Relaxed structures from a DFT study of these cases:
- the reaction Zn* + en(g) → Zn(en)* (en = ethylenediamine) at a top Zn atom (originally bonded to 5 F) on ZnF2(110)
- the reaction Zn(en)* + 2 F* → Zn vacancy + ZnF2(en)(g) (en = ethylenediamine) at a top Zn atom (originally bonded to 5 F) on ZnF2(110)
- the reaction Zn* + 2 F* → Zn vacancy + ZnF2(g) at a top Zn atom (originally bonded to 5 F) on ZnF2(110)
- the reaction Zn* + 2 F* + en(g) → Zn vacancy + ZnF2(en)(g) (en = ethylenediamine) at a top Zn atom (originally bonded to 5 F) on ZnF2(110)
- the vacancy left by removing a top Zn atom (originally bonded to 5 F) and 2 F on ZnF2(110)
- the etch reaction ZnF2(s) + en(g) → ZnF2(en)(g) (en = ethylenediamine) of bulk ZnF2 (P42/mnm)
- a top Zn atom (originally bonded to 5 F) carrying 1 en (en = ethylenediamine) on ZnF2(110)

They can include metastable forms and reference structures, such as a clean host or a free molecule. Learned potentials proposed many of the starting structures, and made any amorphous part.

A slab (C2F96H8N2Zn48), relaxed in r2SCAN+rVV10 with the first 40 atoms held:
156
Lattice="13.2354 0 0 6.6177 12.4841 0 0 0 30" pbc="T T F"
F 0.038 0 6
F 6.654 0 6
F 6.655 3.121 6
F 13.273 3.121 6
F 6.655 6.242 6
F 13.272 6.242 6
F 6.656 9.364 6
F 13.272 9.363 6
F 4.474 1.561 6.997
F 11.092 1.561 6.997
F 4.474 4.682 6.997
F 11.091 4.682 6.997
F 4.474 7.803 6.997
F 11.091 7.803 6.997
F 11.091 10.924 6.997
F 17.709 10.924 6.997
Zn 6.56 1.561 7.133
Zn 13.178 1.561 7.133
Zn 6.56 4.682 7.133
Zn 13.178 4.682 7.133
Zn 6.56 7.803 7.133
Zn 13.178 7.803 7.133
Zn 6.56 10.924 7.133
Zn 13.178 10.924 7.133
F 2.024 1.561 7.246
F 8.642 1.561 7.245
F 8.642 4.682 7.246
F 15.259 4.682 7.246
F 8.642 7.803 7.246
F 15.259 7.803 7.245
F 8.642 10.924 7.246
F 15.259 10.924 7.246
Zn 3.267 0 7.312
Zn 9.885 0 7.311
Zn 3.267 3.121 7.311
Zn 9.884 3.121 7.311
Zn 9.884 6.242 7.312
Zn 16.502 6.242 7.311
Zn 9.884 9.363 7.312
Zn 16.502 9.363 7.311
F 6.465 0.002 8.557
F 13.08 0.003 8.557
F 6.471 3.124 8.562
F 13.086 3.123 8.56
F 6.469 6.238 8.562
F 13.085 6.241 8.56
F 6.468 9.362 8.558
F 13.085 9.36 8.556
F 3.398 0.011 9.26
F 10.016 0.019 9.256
F 3.389 3.122 9.267
F 9.994 3.152 9.286
F 3.389 6.241 9.267
F 10 6.211 9.286
F 10.018 9.347 9.256
F 16.63 9.351 9.26
F 1.323 1.559 10.448
F 7.933 10.934 10.435
F 14.552 10.921 10.431
F 7.921 1.563 10.48
F 7.926 4.681 10.536
F 14.556 4.682 10.461
F 7.927 7.8 10.467
F 14.559 7.799 10.453
Zn 9.922 10.935 10.523
Zn 16.543 10.912 10.519
Zn 13.226 0 10.56
Zn 3.302 1.567 10.561
Zn 9.92 1.581 10.567
Zn 6.605 3.12 10.561
Zn 13.228 3.118 10.556
Zn 3.303 4.681 10.554
Zn 6.606 6.247 10.56
Zn 13.226 6.243 10.555
F 5.285 7.813 10.649
Zn 9.926 7.785 10.564
Zn 16.541 7.795 10.563
Zn 6.618 9.366 10.56
Zn 13.234 9.365 10.555
Zn 13.228 12.48 10.557
F 5.284 1.554 10.653
F 11.918 1.56 10.673
F 5.285 4.682 10.651
Zn 9.921 4.682 10.683
F 11.922 4.681 10.693
F 11.923 7.807 10.674
F 11.908 10.92 10.654
F 18.529 10.92 10.657
F 9.812 9.399 11.798
F 16.454 12.446 11.796
F 3.23 0.011 11.858
F 3.241 3.13 11.872
F 9.859 3.071 11.908
F 16.482 6.232 11.873
F 9.865 6.296 11.905
F 16.46 9.354 11.855
F 6.598 3.098 12.578
F 13.45 3.088 12.561
F 6.608 6.28 12.569
F 13.444 6.261 12.564
F 6.72 9.381 12.568
F 13.412 9.39 12.559
F 6.77 12.469 12.566
F 13.31 12.454 12.563
F 11.271 4.661 13.646
Zn 9.963 9.415 13.73
Zn 16.585 12.429 13.729
Zn 3.346 0.031 13.806
F 11.224 1.463 13.845
Zn 3.328 3.131 13.817
F 8.676 4.712 13.771
Zn 3.347 6.229 13.819
F 11.243 7.919 13.772
Zn 16.574 9.332 13.803
Zn 9.993 3.128 13.917
Zn 6.678 4.686 13.941
Zn 13.264 4.675 13.919
Zn 9.969 6.243 13.914
Zn 13.273 7.816 13.945
F 17.827 10.884 13.898
F 11.21 10.962 13.91
F 8.708 1.426 13.952
Zn 6.676 1.548 13.966
F 4.587 1.59 13.99
Zn 13.264 1.553 13.98
F 4.588 4.67 14.024
F 4.582 7.782 13.982
Zn 6.681 7.809 13.993
F 8.728 7.918 14.035
Zn 6.669 10.923 13.997
Zn 13.287 10.923 14.006
F 2.121 1.579 14.138
F 15.345 4.688 14.136
F 15.353 7.775 14.131
F 15.368 10.881 14.126
F 8.752 10.963 14.116
F 13.212 0.002 15.148
F 13.11 3.137 15.126
F 6.721 6.227 15.148
F 13.099 6.236 15.13
F 13.204 9.349 15.143
F 6.594 0.006 15.151
F 6.808 3.125 15.157
F 6.587 9.364 15.152
N 9.689 3.068 15.932
N 10.332 6.305 15.918
H 8.666 3.092 16.001
H 11.355 6.258 15.98
H 9.964 2.123 16.182
H 10.077 7.256 16.165
H 11.377 4.033 16.71
H 8.625 5.352 16.679
C 10.303 3.997 16.91
C 9.697 5.391 16.896
H 10.169 3.591 17.916
H 9.814 5.808 17.899

A slab (C2F96H8N2Zn48), relaxed in r2SCAN+rVV10 with the first 40 atoms held:
156
Lattice="13.2354 0 0 6.6177 12.4841 0 0 0 30" pbc="T T F"
F 0.038 0 6
F 6.654 0 6
F 6.655 3.121 6
F 13.273 3.121 6
F 6.655 6.242 6
F 13.272 6.242 6
F 6.656 9.364 6
F 13.272 9.363 6
F 4.474 1.561 6.997
F 11.092 1.561 6.997
F 4.474 4.682 6.997
F 11.091 4.682 6.997
F 4.474 7.803 6.997
F 11.091 7.803 6.997
F 11.091 10.924 6.997
F 17.709 10.924 6.997
Zn 6.56 1.561 7.133
Zn 13.178 1.561 7.133
Zn 6.56 4.682 7.133
Zn 13.178 4.682 7.133
Zn 6.56 7.803 7.133
Zn 13.178 7.803 7.133
Zn 6.56 10.924 7.133
Zn 13.178 10.924 7.133
F 2.024 1.561 7.246
F 8.642 1.561 7.245
F 8.642 4.682 7.246
F 15.259 4.682 7.246
F 8.642 7.803 7.246
F 15.259 7.803 7.245
F 8.642 10.924 7.246
F 15.259 10.924 7.246
Zn 3.267 0 7.312
Zn 9.885 0 7.311
Zn 3.267 3.121 7.311
Zn 9.884 3.121 7.311
Zn 9.884 6.242 7.312
Zn 16.502 6.242 7.311
Zn 9.884 9.363 7.312
Zn 16.502 9.363 7.311
F 6.47 0.001 8.559
F 13.085 0.003 8.554
F 6.47 3.125 8.562
F 13.084 3.123 8.558
F 6.471 6.24 8.561
F 13.086 6.241 8.561
F 6.462 9.361 8.556
F 13.08 9.36 8.558
F 3.395 0.011 9.259
F 10.015 0.02 9.257
F 3.389 3.121 9.266
F 10 3.152 9.287
F 3.39 6.243 9.266
F 9.991 6.211 9.288
F 10.016 9.341 9.257
F 16.632 9.353 9.26
F 7.936 10.923 10.428
F 14.549 10.911 10.438
F 1.325 1.563 10.451
F 7.929 1.566 10.471
Zn 13.225 3.122 10.549
F 7.926 4.68 10.533
F 14.556 4.684 10.456
F 7.92 7.803 10.483
F 14.556 7.804 10.453
Zn 9.926 10.934 10.518
Zn 16.538 10.914 10.522
Zn 6.618 12.481 10.55
Zn 3.307 1.568 10.562
Zn 9.928 1.58 10.571
Zn 6.606 3.117 10.562
Zn 3.302 4.682 10.552
F 5.283 4.68 10.646
Zn 6.604 6.242 10.555
Zn 13.227 6.245 10.561
Zn 9.917 7.78 10.573
Zn 16.536 7.797 10.562
Zn 6.607 9.368 10.553
Zn 13.222 9.363 10.561
F 18.524 10.931 10.649
Zn 13.239 12.483 10.562
F 5.286 1.55 10.651
F 11.925 1.554 10.673
Zn 9.92 4.68 10.685
F 11.921 4.684 10.693
F 5.282 7.809 10.652
F 11.916 7.801 10.676
F 11.913 10.93 10.656
F 9.848 9.402 11.799
F 16.423 12.447 11.801
F 3.227 0.008 11.853
F 3.247 3.132 11.872
F 9.872 3.07 11.913
F 16.475 6.233 11.871
F 9.855 6.289 11.915
F 16.464 9.354 11.857
F 6.608 3.086 12.572
F 13.445 3.11 12.55
F 6.6 6.258 12.566
F 13.444 6.27 12.567
F 6.676 9.401 12.558
F 13.374 9.373 12.57
F 6.806 12.45 12.553
F 13.345 12.471 12.57
F 11.255 1.436 13.735
F 11.262 4.718 13.669
Zn 9.969 9.418 13.734
Zn 16.579 12.433 13.734
Zn 3.347 0.03 13.801
Zn 3.354 3.134 13.817
F 8.682 4.634 13.785
Zn 3.317 6.231 13.816
Zn 16.572 9.334 13.805
Zn 13.289 1.541 13.913
Zn 10.006 3.118 13.929
Zn 6.68 4.682 13.946
Zn 13.258 4.682 13.928
Zn 9.949 6.236 13.933
Zn 6.656 7.82 13.941
F 8.69 7.945 13.913
F 11.208 7.89 13.881
F 17.823 10.885 13.923
F 11.212 10.962 13.9
F 4.589 1.582 13.982
Zn 6.689 1.558 13.993
F 4.587 4.696 14.024
F 4.576 7.776 13.982
Zn 13.254 7.804 13.983
Zn 6.669 10.924 14.01
Zn 13.286 10.924 14
F 8.742 1.452 14.062
F 2.126 1.585 14.121
F 15.343 4.671 14.139
F 15.348 7.783 14.138
F 15.363 10.885 14.112
F 8.753 10.968 14.127
F 13.196 0.021 15.135
F 13.099 3.102 15.107
F 13.107 6.222 15.137
F 6.796 6.257 15.137
F 6.607 9.352 15.148
F 6.588 0.001 15.152
F 6.729 3.138 15.153
F 13.212 9.359 15.15
N 10.366 2.997 15.942
H 11.218 2.437 15.951
N 9.658 6.339 15.96
H 8.812 6.907 15.99
H 9.618 2.438 16.345
H 8.523 4.654 16.43
H 11.505 4.682 16.408
H 10.418 6.89 16.352
C 10.611 4.186 16.791
C 9.424 5.144 16.804
H 10.833 3.861 17.81
H 9.219 5.463 17.829
